DFT results

HSE06 hybrid DFT gives SrRuTeO6 (space group P312, trigonal) (-2.4% uniaxial strain along [0001]) (remark: without LO-TO splitting) a maximum zone-center phonon frequency (no LO-TO splitting) of 701 cm^-1.

PET-OMAD-S (machine-learned potential) gives ordered GaP0.625Sb0.375 (space group Pm, monoclinic) (remark: without LO-TO splitting) a maximum zone-center phonon frequency (no LO-TO splitting) of 356 cm^-1.